DFT results

Q: What does HSE06 give for a C<sub>i</sub> center in tetragonal zirconium dioxide?
A: The distance between C and its nearest neighbor O in the -2 charge state is 1.41 angstrom.